DFT results

| crystal | case | functional | remark | result |
|---|---|---|---|---|
| germanium vacancy (V_Ge) in the vicinity of the Ge(001)-HfO2 interface | 0.5 Å into the Ge from interface 1, the upper (001) face of Ge against HfO2, at a site bonded to 2 Ge + 2 O | HSE | one site in one model; one charge is only metastable; includes a wider rearrangement of the stack; not converged with the cell's size; this method missed its lab check | E_t − E_v (-1/-4), a-HfO2 2.99 eV; thermodynamic transition level (-1/-4), energy below the conduction band minimum of amorphous HfO2 2.56 eV; (-2/-3) charge transition level above the Ge VBM 0.85 eV; E_CBM(Ge) − ε(-2/-3) -0.19 eV; E_t − E_v (-2/-3), a-HfO2 2.74 eV; thermodynamic transition level (-2/-3), energy below the conduction band minimum of amorphous HfO2 2.82 eV |
| OH/H-terminated AlN(10-10) surface, with one OH atop every topmost Al and one H atop every topmost N | recoil ejection of NH from the surface, kick along the outward normal to the group NH as a whole, which has 3 N-Al bonds to the surface and whose N lies 2.25 Å below the highest atom, 0.93 nm² cell at 0 K | HSE06 on r2SCAN geometries | not checked against measurements | unrelaxed removal energy of neutral NH (all atoms fixed) 7.78 eV |
| O vacancy holding one H in amorphous In-Ta oxide (In:Ta = 5:1) | mean over sites | DD-PBE0 | a learned potential made the glass; not checked against measurements; in r2SCAN it would probably ionise first at some sites | lowest elementary-step migration energy of metal-bound H to another metal, charge +1 1.18 eV; min. single-hop energy barrier for hydroxyl formation from H bound to metal, charge state +1 1.22 eV |
| an O vacancy near the interface of Al2SiO5 on GaN(0001) | 3.0 Å into the amorphous Al2SiO5 from interface 1, the Ga face, (0001), of GaN against Al2SiO5, at a site bonded to 1 Al + 1 Si | HSE | one site in one model; shallow levels aren't counted; includes a wider rearrangement of the stack; a lower structure may be missing | stable defect charge at E_F − E_V = 0, with E_V that of GaN 2 e; stable charge q at the GaN conduction-band edge Fermi level position 0.00 e |